DFT results

We ran ωB97M-V/SMD//B3LYP-D4 with no outer waters on aqueous [Zn(C6H6NO6)(H2O)2]⁻ (distorted octahedral, singlet, ligand bound by 1 amine N and 3 carboxyl O; ligand, in any protonation state: nitrilotriacetate) and found that its ligand carboxyl O–Zn Wiberg bond order is 0.12, its ligand amine N–Zn Wiberg bond order is 0.10, its Zn–O_w Wiberg bond index (min) is 0.09 and its highest WBI among the Zn–H2O bonds is 0.11.
When aqueous [Zn(C10H12N2O8)(OH)]³⁻ (distorted octahedral, singlet, ligand bound by 2 amine N and 3 carboxyl O; ligand, in any protonation state: ethylenediaminetetraacetate) is calculated with ωB97M-V/SMD//B3LYP-D4 with no outer waters, the ligand carboxyl O–Zn Wiberg bond order is 0.10, the minimum ligand amine N–Zn bond order (Wiberg) is 0.08, the highest Zn–amine N Wiberg bond index to the ligand is 0.09 and the Wiberg index for the zinc–hydroxide bond is 0.20.